Calculated properties

HSE06 ΔSCF on r2SCAN geometries gives V_Al–Hf_Al in wurtzite aluminum nitride (P6₃mc) (charge -2, atom: N with 3 Al at 1.78 to 1.80 Å, 2.1 Å from the defect) (remark: such values missed their lab check) a N 1s XPS chemical shift relative to the defect-free host of -2.69 eV. one-shot HSE06 on r2SCAN+rVV10 orbitals and geometries predicts that a free-standing (010) film of 5 cation layers cut from polar orthorhombic (Pca21) Hf0.5Zr0.5O2 (polar axis c, Hf and Zr in alternate planes, bare) (remark: not checked against measurements; it may have no barrier to the lower form; only metastable; the k-mesh can miss a band edge) has an electron affinity χ referenced to the bulk CBM on the side with the higher vacuum level of 2.74 eV. r²SCAN gives a regular Ge-Ge bond with an added F atom near the nitrided GeO₂/Ge(001) interface (1.1 Å into the Ge from interface 2) (remark: one site in one model; not checked against measurements) a detachment energy of fluorine as a free atom, with the charge state staying at 0 of 3.02 eV, a BE relative to gas-phase atomic F (E_F − E_V = 0 in Ge, positive = favorable binding) of 3.54 eV and a fluorine binding energy referenced to the free atom for a Fermi level in the middle of the germanium band gap (positive when bound) of 3.40 eV. r²SCAN predicts that Mg on Si's site next to interstitial Na in alpha-quartz SiO2 (P3221) (in its lowest form at each charge) (remark: depends on the cell's size; not checked against measurements) has a ∂(ε(0/-1) − E_VBM)/∂P of -6 meV/GPa and a pressure coefficient of the energy separation from the (0/-1) level up to the CBM of 99 meV/GPa.